Compound & Case & Theory & Remark & log₁₀ Γ (Γ in s⁻¹), minimum-barrier O-to-O proton hop, charge +1, T = 100 °C & log₁₀ Γ (Γ in s⁻¹), minimum-barrier O-to-O proton hop, charge +1, T = 250 °C & log₁₀ Γ (Γ in s⁻¹), minimum-barrier O-to-O proton hop, charge +1, T = 400 °C \\
\hline
hydrogen interstitial (H_i) in a-InGaZnO$_4$ quenched at a rate of 270 K/ps & site-averaged & HISS + transition-state theory with r2SCAN prefactors & a learned potential made the glass; not checked against measurements & 4.5 & 6.9 & 8.3 \\